Calculated properties

(010)-oriented monoclinic AgCa₂Cu₂ surface (C2/c), d_slab = 5.6 Å | PET-MAD-S 1.6 (machine-learned potential) | surface energy per unit area 0.84 J/m^2
(110)-oriented cubic NiSc surface (Pm3̄m), d_slab = 8.8 Å | HSE06 hybrid DFT (remark: doubtful: it includes the strain energy of another functional's geometry) | surface energy per unit area 1.33 J/m^2
(100)-oriented tetragonal C₂Eu surface (I4/mmm), d_slab = 3.8 Å | HSE06 hybrid DFT (remark: doubtful: it includes the strain energy of another functional's geometry) | surface energy per unit area 0.69 J/m^2
(110)-oriented tetragonal MoSi₂W surface (P4mm), d_slab = 13.4 Å | PET-OMat-S (machine-learned potential) | surface energy per unit area 2.19 J/m^2
(100)-oriented tetragonal Au₃Sb₂Sn surface (I4/mmm), d_slab = 6.0 Å | r2SCAN+SOC (remark: doubtful: it includes the strain energy of another functional's geometry) | surface energy per unit area 0.63 J/m^2
(101̄0)-oriented rhombohedral Pb₃S₄Sn surface (R3̄m), d_slab = 6.0 Å | TM (remark: doubtful: it includes the strain energy of another functional's geometry) | surface energy per unit area 0.46 J/m^2
(001)-oriented triclinic LiNa₃O₅W surface (P1̄), d_slab = 14.1 Å | PET-OMAD-S (machine-learned potential) | surface energy per unit area 0.56 J/m^2
LaFeF6 (Fm-3m), (001) surface, 12.8 Å film | DFT (PBEsol) | surface energy per unit area 0.46 J/m^2
TiRhP (P-62m), (10-10) surface, 5.4 Å film | HSEsol (remark: doubtful: it includes the strain energy of another functional's geometry) | surface energy per unit area 2.73 J/m^2
(100)-oriented tetragonal NiTi₂Zn₅ surface (I4/mmm), d_slab = 7.7 Å | DFT (PBEsol) | surface energy per unit area 1.69 J/m^2
ZrIn2 (I41/amd), (001) surface, 6.8 Å film | r2SCAN+SOC (remark: doubtful: it includes the strain energy of another functional's geometry) | surface energy per unit area 1.13 J/m^2
(101)-oriented tetragonal AlFe₂Ti₃ surface (P4/mmm), d_slab = 11.1 Å | MS0 (remark: doubtful: it includes the strain energy of another functional's geometry) | surface energy per unit area 2.50 J/m^2
(001)-oriented monoclinic Mo₈TaW₂ surface (C2/m), d_slab = 5.9 Å | r2SCAN+SOC (remark: doubtful: it includes the strain energy of another functional's geometry) | surface energy per unit area 3.58 J/m^2
(112̄0)-oriented trigonal IMgO₆Tl surface (P312), d_slab = 5.2 Å | DFT (PBEsol) | surface energy per unit area 0.96 J/m^2
MgHf2Ir3 (P4/mmm), (101) surface, 9.0 Å film | HSE06 hybrid DFT (remark: doubtful: it includes the strain energy of another functional's geometry) | surface energy per unit area 2.39 J/m^2
(110)-oriented cubic CoMgRuSi surface (F4̄3m), d_slab = 8.2 Å | HSE06 hybrid DFT (remark: doubtful: it includes the strain energy of another functional's geometry) | surface energy per unit area 2.05 J/m^2
(101̄0)-oriented hexagonal AuMg₃Pd₂Sc₃ surface (P6̄2m), d_slab = 6.2 Å | r2SCAN+SOC (remark: doubtful: it includes the strain energy of another functional's geometry) | surface energy per unit area 1.29 J/m^2
(100)-oriented tetragonal Ba₂F₆Mg surface (I4/mmm), d_slab = 6.0 Å | SevenNet-0 (machine-learned potential) | surface energy per unit area 0.53 J/m^2
(010)-oriented monoclinic AuV surface (P2₁/m), d_slab = 4.1 Å | DFT (PBEsol) | surface energy per unit area 1.74 J/m^2
(110)-oriented tetragonal Mg₄Pt₅Ti surface (P4/mmm), d_slab = 4.1 Å | HSE06 hybrid DFT (remark: doubtful: it includes the strain energy of another functional's geometry) | surface energy per unit area 1.50 J/m^2
(110)-oriented tetragonal Pd₂TiZr surface (P4/mmm), d_slab = 6.5 Å | r2SCAN meta-GGA | surface energy per unit area 1.60 J/m^2
(110)-oriented tetragonal Cu₃Ni surface (P4/mmm), d_slab = 7.1 Å | PET-OMat-S (machine-learned potential) | surface energy per unit area 1.82 J/m^2
Ag2CuAl2 (R-3m), (10-11) surface, 7.4 Å film | DFT-LDA (remark: doubtful: it includes the strain energy of another functional's geometry) | surface energy per unit area 1.31 J/m^2
(101̄1)-oriented trigonal Ba₂Ca₇ surface (P3̄1m), d_slab = 10.1 Å | r2SCAN+D3(BJ) (remark: doubtful: it includes the strain energy of another functional's geometry) | surface energy per unit area 0.53 J/m^2
(100)-oriented tetragonal GeLa₂Pd₂ surface (P4/mbm), d_slab = 11.3 Å | HSE06 hybrid DFT (remark: doubtful: it includes the strain energy of another functional's geometry) | surface energy per unit area 0.95 J/m^2
(110)-oriented tetragonal Au₄PtSc₅ surface (P4/mmm), d_slab = 4.7 Å | r2SCAN meta-GGA | surface energy per unit area 1.23 J/m^2
(100)-oriented tetragonal AlCuNb surface (I4mm), d_slab = 5.7 Å | HSE06 hybrid DFT (remark: doubtful: it includes the strain energy of another functional's geometry) | surface energy per unit area 2.20 J/m^2
(0001)-oriented rhombohedral Mo₂TaW₂ surface (R3̄m), d_slab = 13.7 Å | HSE06 hybrid DFT (remark: doubtful: it includes the strain energy of another functional's geometry) | surface energy per unit area 3.41 J/m^2
(110)-oriented tetragonal Mo₃Nb₂Ti surface (P4/mmm), d_slab = 9.0 Å | DFT (PBEsol) | surface energy per unit area 2.63 J/m^2
(110)-oriented tetragonal AlIn₄Mg₅ surface (P4/mmm), d_slab = 9.0 Å | HSE06 hybrid DFT (remark: doubtful: it includes the strain energy of another functional's geometry) | surface energy per unit area 0.65 J/m^2
(001)-oriented triclinic Cs₂Ge₂Hg₃S₈ surface (P1̄), d_slab = 8.5 Å | HSEsol (remark: doubtful: it includes the strain energy of another functional's geometry) | surface energy per unit area 0.32 J/m^2
(112̄0)-oriented rhombohedral CuInSn surface (R3̄m), d_slab = 8.9 Å | r2SCAN meta-GGA | surface energy per unit area 0.62 J/m^2